ScNi2In in #225, (111) top surface, current along [10-1], single crystal with fully diffuse surfaces; r2SCAN + a Boltzmann size-effect model (remark: not checked against measurements; its bulk resistivity comes from a calculation that missed its lab check); square-wire resistivity at 295 K and 5 nm linewidth: 36.2 μΩ·cm; square-wire resistivity at 295 K and 10 nm linewidth: 24.9 μΩ·cm; square-wire resistivity at 295 K and 20 nm linewidth: 19.5 μΩ·cm
near-interfacial V_O in an amorphous HfO2/InGa3Zn2O8 bilayer, both layers amorphous, 2.5 Å into the amorphous InGa3Zn2O8 from interface 1; r2SCAN meta-GGA (remark: one site in one model; a metastable level in HSE06; the glass itself may hold the carrier; the same calculation in HSE06 missed its lab check); ε(+1/0) − E_VBM, a-InGa3Zn2O8: 1.44 eV